Q: What does PBEsol give for ZnSbO$_2$I (space group No. 11)?
A: The avg. NN distance at the Zn site (4 neighbors) is 2.118 angstrom.

Task: estimate the r²SCAN result for Ag$_2$ZnSiSSe$_3$ (space group No. 8).
Answer: avg. NN distance at the Zn site (4 neighbors) 2.457 angstrom